Simulation summary

Within r2SCAN+rVV10, the band of the antisymmetric Ge-H stretch of GeH3 bonded to Ge (mixed with the antisymmetric Ge-H stretch of GeH3 bonded to Si; 2 modes per cell) at the reacting site after the step Ge2H6(g) → GeH3* + GeH3* (at neighbouring atoms of two dimers in one row (bare Si and bare Ge)) on Si(001)-(2×1):H surface (termination intact outside the sites involved) (2.4 nm² cell) (remark: not checked against measurements; this method's intensities are noisy on Si and Ge, and weak ones by twofold or more; the product may have lower forms) is found to have an infrared intensity (per cell, field normal to the surface) of 24 km/mol.
The band of the O-H stretch of OH bonded to Si (the lower in wavenumber of 2 such; one mode per cell) at the reacting site after the step O-H* + SiH2I2 → O-SiH2I* + HI on SiO2(101) (α-cristobalite, 4.9 single silanols/nm²) (1.6 nm² cell) was studied in PBEsol (remark: not checked against measurements; the product may have lower forms), where its infrared intensity (per cell, field normal to the surface) equals 180 km/mol.